Simulation summary

Q: What does LAK on r²SCAN geometries give for Sn-substituted GaAs (F-43m, 3.7% Sn occupancy on the Ga site, 8.1×10²⁰ cm⁻³) (neutral dopants in a periodic supercell, undoped r2SCAN lattice parameters, without SOC) (remark: not checked against measurements)?
A: The dopant-induced shift of the lowest CBM sublevel is -0.101 eV, the spectral weight of the lowest CBM-derived level is 88 %, the E(2nd-lowest split CBM level, doped) − E_CBM(undoped) is 0.196 eV and the spectral weight of the first excited sublevel of the split conduction band minimum (CBM) is 12 %.

Task: estimate the TASK on r²SCAN geometries result for 3C-SiC:As (F-43m, [As] = 1.5×10²¹ cm⁻³, 3.12% of C sites) (neutral dopants in a periodic supercell, undoped r2SCAN lattice parameters, without SOC) (remark: not checked against measurements).
Answer: dopant-induced shift of the lowest CBM sublevel -0.462 eV, spectral weight of the lowest CBM-derived level 33 %, E(2nd-lowest split CBM level, doped) − E_CBM(undoped) 0.021 eV and spectral weight of the first excited sublevel of the split conduction band minimum (CBM) 66 %

Q: What does TASK on r²SCAN geometries give for 4H-SiC (space group P6₃mc) in which N replaces 2.08% of the C atoms (1.0×10²¹ cm⁻³) (dopants: neutral and periodic, site: quasi-cubic, neighbors: 4 Si, lattice: undoped r2SCAN, site symmetry: 3m, SOC: off) (remark: not checked against measurements; another form is close in energy, and other methods may prefer it)?
A: The dopant-induced shift of the lowest CBM sublevel is -0.309 eV, the spectral weight of the lowest CBM-derived level is 30 %, the E(2nd-lowest split CBM level, doped) − E_CBM(undoped) is -0.018 eV and the spectral weight of the first excited sublevel of the split conduction band minimum (CBM) is 66 %.

Task: estimate the LAK on r²SCAN geometries result for 3C-SiC:Al (F-43m, 1.56% of C sites, [Al] = 7.6×10²⁰ cm⁻³) (neutral dopants in a periodic supercell, undoped r2SCAN lattice parameters, without SOC) (remark: not checked against measurements).
Answer: doping-induced shift of the lowest level of the split conduction band edge (minority spin) -0.090 eV, spectral weight of the lowest level of the split conduction band edge (minority spin) 31 %, minority-spin CB edge shift (doped − undoped), second-lowest split level 0.041 eV and share of the conduction-band-edge spectral weight in its second-lowest split component (minority spin) 66 %

Task: estimate the LAK on r²SCAN geometries result for 4H-SiC (space group P6₃mc) in which Sn replaces 6.25% of the C atoms (3.0×10²¹ cm⁻³) (dopants: neutral and periodic, site: hexagonal, neighbors: 4 Si, lattice: undoped r2SCAN, site symmetry: 3m, SOC: off) (remark: not checked against measurements; another form is close in energy, and other methods may prefer it; the doped cell is a semimetal; the conduction band edge is ill-defined).
Answer: dopant-induced shift of the lowest CBM sublevel -3.092 eV, spectral weight of the lowest CBM-derived level 9 %, E(2nd-lowest split CBM level, doped) − E_CBM(undoped) -0.268 eV, spectral weight of the first excited sublevel of the split conduction band minimum (CBM) 35 %, ΔE on doping (3rd-lowest sublevel of the split CB edge) 0.420 eV and spectral weight of the third-lowest level into which the conduction band edge splits 43 %

Task: estimate the LAK on r²SCAN geometries result for InP (F-43m) with Sn on 3.7% of the In sites (7.3×10²⁰ cm⁻³) (periodic array of neutral dopants, at the undoped r2SCAN+rVV10 lattice, no spin-orbit coupling) (remark: not checked against measurements; its carriers are neither clearly free nor bound; the conduction band edge is ill-defined).
Answer: dopant-induced shift of the lowest CBM sublevel -0.188 eV, spectral weight of the lowest CBM-derived level 76 %, E(2nd-lowest split CBM level, doped) − E_CBM(undoped) 0.307 eV and spectral weight of the first excited sublevel of the split conduction band minimum (CBM) 23 %

Task: estimate the r²SCAN result for 4H-SiC (space group P6₃mc) in which B replaces 2.78% of the Si atoms (1.3×10²¹ cm⁻³) (dopants: neutral and periodic, site: hexagonal, neighbors: 4 C, lattice: undoped r2SCAN, site symmetry: 3m, SOC: off) (remark: not checked against measurements; another form is close in energy, and other methods may prefer it).
Answer: dopant-induced shift of the lowest CBM sublevel 0.087 eV, spectral weight of the lowest CBM-derived level 87 %, E(2nd-lowest split CBM level, doped) − E_CBM(undoped) 0.285 eV and spectral weight of the first excited sublevel of the split conduction band minimum (CBM) 12 %

Q: What does LAK on r²SCAN geometries give for 4H-SiC (space group P6₃mc) in which Ge replaces 2.78% of the C atoms (1.3×10²¹ cm⁻³) (dopants: neutral and periodic, site: quasi-cubic, neighbors: 4 Si, lattice: undoped r2SCAN, site symmetry: 3m, SOC: off) (remark: not checked against measurements; another form is close in energy, and other methods may prefer it)?
A: The dopant-induced shift of the lowest CBM sublevel is -0.005 eV, the spectral weight of the lowest CBM-derived level is 88 %, the E(2nd-lowest split CBM level, doped) − E_CBM(undoped) is 0.100 eV and the spectral weight of the first excited sublevel of the split conduction band minimum (CBM) is 9 %.

Q: What does HSE06 on r²SCAN geometries give for C-substituted GaAs (F-43m, 3.12% C occupancy on the As site, 6.9×10²⁰ cm⁻³) (neutral dopants in a periodic supercell, undoped r2SCAN lattice parameters, without SOC) (remark: not checked against measurements)?
A: The dopant-induced shift of the lowest CBM sublevel is -0.131 eV, the spectral weight of the lowest CBM-derived level is 87 %, the E(2nd-lowest split CBM level, doped) − E_CBM(undoped) is 0.370 eV and the spectral weight of the first excited sublevel of the split conduction band minimum (CBM) is 10 %.

Q: What does TASK on r²SCAN geometries give for InGaZnO₄ (R3m) with [Sb_Ga] = 7.7×10²⁰ cm⁻³ (6.25% of all Ga sites) (Ga and Zn ordered into separate layers, periodic impurities in the neutral charge state, lattice vectors from r2SCAN before doping, SOC off) (remark: not checked against measurements; the conduction band edge is ill-defined)?
A: The dopant-induced shift of the lowest CBM sublevel is -0.953 eV, the spectral weight of the lowest CBM-derived level is 43 %, the E(2nd-lowest split CBM level, doped) − E_CBM(undoped) is 0.471 eV and the spectral weight of the first excited sublevel of the split conduction band minimum (CBM) is 56 %.

Q: What does LAK on r²SCAN geometries give for SiGe (F-43m) with Bi on 0.926% of the Ge sites (2.2×10²⁰ cm⁻³) (ordered alloy, periodic array of neutral dopants, at the undoped r2SCAN lattice, no spin-orbit coupling) (remark: not checked against measurements)?
A: The dopant-induced shift of the lowest CBM sublevel is -0.059 eV, the spectral weight of the lowest CBM-derived level is 46 %, the E(2nd-lowest split CBM level, doped) − E_CBM(undoped) is -0.011 eV and the spectral weight of the first excited sublevel of the split conduction band minimum (CBM) is 50 %.

Task: estimate the r²SCAN result for O-substituted GaAs (F-43m, 3.12% O occupancy on the As site, 6.9×10²⁰ cm⁻³) (neutral dopants in a periodic supercell, undoped r2SCAN lattice parameters, without SOC) (remark: not checked against measurements; its carriers are neither clearly free nor bound; the conduction band edge is ill-defined).
Answer: dopant-induced shift of the lowest CBM sublevel -0.928 eV, spectral weight of the lowest CBM-derived level 40 %, E(2nd-lowest split CBM level, doped) − E_CBM(undoped) 0.243 eV and spectral weight of the first excited sublevel of the split conduction band minimum (CBM) 47 %

Q: What does HSE06 on r²SCAN geometries give for Ge-substituted GaAs (F-43m, 3.12% Ge occupancy on the Ga site, 6.9×10²⁰ cm⁻³) (neutral dopants in a periodic supercell, undoped r2SCAN lattice parameters, without SOC) (remark: not checked against measurements)?
A: The dopant-induced shift of the lowest CBM sublevel is -0.266 eV, the spectral weight of the lowest CBM-derived level is 60 %, the E(2nd-lowest split CBM level, doped) − E_CBM(undoped) is 0.135 eV and the spectral weight of the first excited sublevel of the split conduction band minimum (CBM) is 38 %.

Task: estimate the r²SCAN result for 4H-SiC (space group P6₃mc) in which Al replaces 6.25% of the C atoms (3.0×10²¹ cm⁻³) (dopants: neutral and periodic, site: hexagonal, neighbors: 4 Si, lattice: undoped r2SCAN, site symmetry: 3m, SOC: off) (remark: not checked against measurements; another form is close in energy, and other methods may prefer it; the conduction band edge is ill-defined).
Answer: shift of the lowest majority-spin component of the split CBM relative to the undoped CBM -1.818 eV, spectral weight of the lowest CBM-derived majority-spin level 8 %, shift ΔE of the second-lowest CBM-derived majority-spin level upon doping -0.440 eV, spectral weight of the second-lowest level into which the conduction band edge splits (majority spin) 10 %, shift on doping of the third-lowest level into which the conduction band edge splits (majority spin) -0.166 eV and spectral weight of the third-lowest level into which the conduction band edge splits (majority spin) 28 %

Task: estimate the LAK on r²SCAN+rVV10 geometries result for 2H-WSe2 (P63/mmc) with Nb on 12.5% of the W sites (2.0×10²¹ cm⁻³) (bulk layered crystal, periodic array of neutral dopants, at the undoped r2SCAN+rVV10 lattice, no spin-orbit coupling) (remark: not checked against measurements).
Answer: doping-induced shift of the lowest level of the split conduction band edge (minority spin) 0.086 eV, spectral weight of the lowest level of the split conduction band edge (minority spin) 86 %, minority-spin CB edge shift (doped − undoped), second-lowest split level 0.173 eV and share of the conduction-band-edge spectral weight in its second-lowest split component (minority spin) 10 %

Q: What does LAK on r²SCAN geometries give for InGaZnO₄:W (R3m, 25% substitution on the Zn site, [W] = 3.1×10²¹ cm⁻³) (non-SOC calculation, crystal with distinct Ga and Zn layers, ordered array of charge-neutral dopants, local symmetry Cs, undoped lattice constants from r2SCAN) (remark: not checked against measurements; another form is close in energy, and other methods may prefer it; its carriers are neither clearly free nor bound; the conduction band edge is ill-defined)?
A: The shift of the lowest majority-spin component of the split CBM relative to the undoped CBM is -0.350 eV, the spectral weight of the lowest CBM-derived majority-spin level is 78 %, the shift ΔE of the second-lowest CBM-derived majority-spin level upon doping is 0.314 eV, the spectral weight of the second-lowest level into which the conduction band edge splits (majority spin) is 11 %, the shift on doping of the third-lowest level into which the conduction band edge splits (majority spin) is 1.459 eV and the spectral weight of the third-lowest level into which the conduction band edge splits (majority spin) is 8 %.